First-principles data

Q: What does BEEF-vdW give for the strontium lithium oxide SrLi2O2 [I41/amd, #141] (remark: without LO-TO splitting)?
A: The highest-frequency Γ mode without LO–TO splitting is 775 cm⁻¹.

Q: What does PBEsol+D3 give for CsPbBr3 (cesium lead bromide) [I4/mcm, #140]?
A: The computed E_gap is 1.73 eV.

Q: What does HSE06 give for MgS2Te4Zn5 [P3m1, #156]?
A: The heat of formation is -0.73 eV/atom.

Q: What does r2SCAN+D3(BJ) give for AsSI (arsenic sulfoiodide) [C2/m, #12]?
A: The minimum optical phonon frequency ω_min at the Γ point (imaginary modes negative) is -72.55 cm⁻¹.